First-principles data

formula, space group, case, functional, remark, result
Mo5N6Ru, #164, -, PET-OMat-S (machine-learned potential), -, lowest Γ-point phonon frequency excluding acoustic modes (imaginary reported as negative) 86.74 1/cm
WCu, P4/nmm, -, r²SCAN, -, lowest Γ-point phonon frequency excluding acoustic modes (imaginary reported as negative) 81.48 1/cm
chalcopyrite As2CdGe, -, +1.5% biaxial strain parallel to (001), r²SCAN, -, lowest Γ-point phonon frequency excluding acoustic modes (imaginary reported as negative) 47.40 1/cm
O3P4S3, #5, -, PBE+D3(BJ), -, lowest Γ-point phonon frequency excluding acoustic modes (imaginary reported as negative) 42.18 1/cm
wurtzite HgTe, -, +2.4% biaxial strain parallel to (11-20), BLYP, -, lowest Γ-point phonon frequency excluding acoustic modes (imaginary reported as negative) 21.85 1/cm
Zn2NI, P3m1, -, PET-OMAD-S+D3(BJ) (machine-learned potential), -, lowest Γ-point phonon frequency excluding acoustic modes (imaginary reported as negative) 74.52 1/cm
BrCl2PbTl, #51, -, GGA-PBEsol, -, lowest Γ-point phonon frequency excluding acoustic modes (imaginary reported as negative) -39.65 1/cm
B2NAs, P-4m2, -, r²SCAN, -, lowest Γ-point phonon frequency excluding acoustic modes (imaginary reported as negative) 322.7 1/cm
BCoFe, #46, -, PET-OMat-S (machine-learned potential), -, lowest Γ-point phonon frequency excluding acoustic modes (imaginary reported as negative) 158.9 1/cm
BiBr3, #162, -, PBE+D3(BJ), -, lowest Γ-point phonon frequency excluding acoustic modes (imaginary reported as negative) 33.47 1/cm; ε∞ (isotropic average) 4.944; isotropically averaged refractive index n(λ → ∞) 2.224; extraordinary minus ordinary refractive index -0.292
AlGaIn2S6, #187, -, SevenNet-0 (machine-learned potential), -, lowest Γ-point phonon frequency excluding acoustic modes (imaginary reported as negative) -66.16 1/cm
high tridymite (O2Si), -, "+1.6% uniaxial deformation along [0001], cell otherwise fixed", GGA-PBEsol, -, lowest Γ-point phonon frequency excluding acoustic modes (imaginary reported as negative) -57.58 1/cm
PdPtSi, #216, under uniaxial strain of +3% in the [001] direction, GGA-PBE, "doubtful: differences from other cells or methods may come from unequal k-meshes, smearings or other settings", lowest Γ-point phonon frequency excluding acoustic modes (imaginary reported as negative) 149.1 1/cm
Al3As2Sb, #156, -, GGA-PBEsol, -, lowest Γ-point phonon frequency excluding acoustic modes (imaginary reported as negative) 50.33 1/cm
Ga3AsSb2, I-4m2, +2.4% uniaxial strain along [001], GGA-PBE, -, lowest Γ-point phonon frequency excluding acoustic modes (imaginary reported as negative) 52.04 1/cm
ordered In0.5Ga0.5Se, #160, at 2 gigapascals, SevenNet-0+D3(BJ) (machine-learned potential), -, lowest Γ-point phonon frequency excluding acoustic modes (imaginary reported as negative) 34.70 1/cm
LiO6SbZr2, #123, -, SevenNet-0 (machine-learned potential), -, lowest Γ-point phonon frequency excluding acoustic modes (imaginary reported as negative) -277.9 1/cm
F6RbSb, #148, -, GGA-PBEsol, -, lowest Γ-point phonon frequency excluding acoustic modes (imaginary reported as negative) 62.72 1/cm
AlBi2O6Sc, #146, -, MACE-MPA-0 (machine-learned potential), doubtful: it relaxed to a cell whose proportions differ from the given one's by over 8%, lowest Γ-point phonon frequency excluding acoustic modes (imaginary reported as negative) 91.35 1/cm
Ag3KO2, #164, -, MACE-MPA-0 (machine-learned potential), -, lowest Γ-point phonon frequency excluding acoustic modes (imaginary reported as negative) -36.21 1/cm
C15 Pd2Sr, #227, in the unit cell of SrRh2, r²SCAN, -, lowest Γ-point phonon frequency excluding acoustic modes (imaginary reported as negative) 81.86 1/cm
TaTe2, -, sheet, LDA, -, lowest Γ-point phonon frequency excluding acoustic modes (imaginary reported as negative) 97.10 1/cm
MgCd2ZnSe4, Cm, -, PET-OMat-S (machine-learned potential), -, lowest Γ-point phonon frequency excluding acoustic modes (imaginary reported as negative) 40.54 1/cm
IrMoO5, #38, -, MACE-MPA-0 (machine-learned potential), -, lowest Γ-point phonon frequency excluding acoustic modes (imaginary reported as negative) 38.25 1/cm